| compound | symmetry | theory | remark | net magnetization [μ_B/atom] |
|---|---|---|---|---|
| Ca2NiSi3 | Fmmm | DFT (PBEsol) | - | 0.0 |
| Cs5C6 | C2221 | r2SCAN+rVV10 | - | 0.0 |
| La2IrO6 | P212121 | r2SCAN meta-GGA | - | 0.0 |
| Th3Sc3Zr4Pt7Au3Pb7Sn3 | R3m | r2SCAN+rVV10 | - | 0.0 |
| Sr4VO6 | R-3c | r2SCAN meta-GGA | - | 0.0 |
| Hg3ZnBeSe5 | P1 | r2SCAN+rVV10 | - | 0.0 |
| BaReO4 | Cmcm | r2SCAN meta-GGA | - | 0.0 |
| ThSi2N2 | P-3m1 | r2SCAN+D4 | - | 0.0 |
| Sc18Co8Ga4GeSi | P4/mmm | r2SCAN meta-GGA | the magnetic order is undecided | 0.3 |
| Li3CuHgZnSnSiS8 | P1 | r2SCAN meta-GGA | - | 0.0 |
| GaCr2O5 | Cmcm | r2SCAN+rVV10 | - | 0.6 |
| NdNiGe | Pnma | r2SCAN meta-GGA | 4f moments left out | 0.0 |
| MgAl2GeAs4 | Pmn21 | r2SCAN+rVV10 | - | 0.0 |
| C2H6ON2 | P21/c | r2SCAN+rVV10 | - | 0.0 |
| Na2(NH3)2Te | C2/m | vdW-DF3-opt2 | - | 0.0 |
| MgZrN2 | Fd-3m | r2SCAN meta-GGA | - | 0.0 |
| SrMgCdP2 | P21/m | DFT (PBEsol) | - | 0.0 |
| PrIF2 | P-3m1 | r2SCAN+rVV10 | 4f moments left out | 0.0 |
| ScSbS3 | Pnma | HSE06+D3 | - | 0.0 |
| MnZr(BO3)2 | R-3 | r2SCAN+U | - | 0.0 |
| LiCaMgInTe4 | I-4 | r2SCAN+rVV10 | - | 0.0 |
| Na3AsO3S | R3c | r2SCAN+rVV10 | - | 0.0 |
| Sr4Cu(PO4)3 | I-42d | r2SCAN meta-GGA | - | 0.0 |
| SnSb2O6(OH)2 | C2/m | r2SCAN+rVV10 | - | 0.0 |
| Ti4Au3N2 | P63/mmc | r2SCAN meta-GGA | - | 0.0 |
| Hf5Hg3N3 | R3m | r2SCAN meta-GGA | - | 0.0 |
| CuCd16Ge8Si8P31 | P1 | r2SCANh | - | 0.0 |
| ZrGa3 | Pm-3m | revTPSS | - | 0.0 |
| Ba2Sb2O5 | Pnma | r2SCAN meta-GGA | - | 0.0 |
| ZrTa4H2S | P4/nmm | r2SCAN meta-GGA | - | 0.0 |
| Ca4YTe5 | I4/mmm | r2SCAN+rVV10 | - | 0.0 |
| CuSi2BN4 | Pmn21 | HSE06 hybrid DFT | - | 0.0 |